Computed values

r2SCAN0 gives Hf2IrRhAs2 (P-4m2) (remark: doubtful: it includes the strain energy of another functional's geometry) an alloy formation enthalpy from the F$\bar{4}$3m parent compounds HfRhAs and HfIrAs of -1.053 meV per atom.